Computed values

MgCu2SiSe4 [Pmn21], +1.2% uniaxial strain along [010] / PBEsol (remark: doubtful) / total (electronic + ionic) dielectric constant 10.4
tetragonal Sc4AsS4 [I4/m, #87] / r2SCAN / a-axis length 8.352 Å / unit-cell parameter c 5.219 Å / crystallographic density Dx 3.493 g/cc / average nearest-neighbor distance ⟨dNN⟩ 2.592 Å
hexagonal Zr3CuAl3Ge2 [P-62m, #189] / r2SCAN / computed bandgap 0.00 eV
monoclinic Pd4InGaAl4 [C2/m, #12] / HISS / computed bandgap 0.00 eV
tetragonal Al3P2As [I-4m2, #119] / LDA / E_f -0.56 eV/atom
In3Al2P2Sb3 [R3m] / PBEsol / E_f -0.10 eV/atom
tetragonal WAg2Cu [P4/mmm, #123] / PBEsol (remark: doubtful) / e-ph resistivity at 300 K (I ∥ ab) 13.35 μΩ-cm / 300 K lattice-scattering resistivity along c 27.00 μΩ-cm / electron-phonon coupling constant λ 0.490 / electron mean free path λ (300 K) 8.141 nm
tetragonal MnCo3Ga4 [P4/mmm, #123], uniaxially strained by +3% along [001] / PBEsol+SOC / net spin moment 0.29 Bohr magnetons per atom
tetragonal TaNbAg [P4/nmm, #129] / r2SCAN+SOC / N(E) within ~0.2 eV of EF 0.620 states/eV per atom
orthorhombic Ti2Nb2C3N [Cmmm, #65] / PET-MAD-S 1.6 (machine-learned potential) / Voigt–Reuss–Hill shear modulus 164.5 GPa / Young's modulus (Voigt–Reuss–Hill average) 403.2 GPa / Poisson's ratio (Voigt–Reuss–Hill average) 0.225 / aggregate compressional wave velocity VP 8.489 km/s / polycrystalline shear wave velocity 5.055 km/s / Debye temperature from elastic constants 756.3 K
tetragonal CGe2Si5 [I-42m, #121], under +1.5% shear between [110] and [001] / evGW0@r2SCAN / computed minimum direct band gap 0.895 eV
tetragonal LaMgPtGe2 [I-4m2, #119] / PBEsol / frequency of the lowest Γ-point optical mode (negative values denote imaginary frequencies) 71.89 cm^-1 / e-ph resistivity at 300 K (I ∥ ab) 17.85 μΩ-cm / 300 K lattice-scattering resistivity along c 25.84 μΩ-cm / electron-phonon coupling constant λ 0.248 / electron mean free path λ (300 K) 12.61 nm